First-principles data

Formula; Method; Remark; Energy required to break the bond at T = 0 K [eV]
the gas-phase dissociation SbCl2(NEt2) → SbCl2 + NEt2; CCSD(T)//ωB97X-D3(BJ); not checked against measurements; 2.48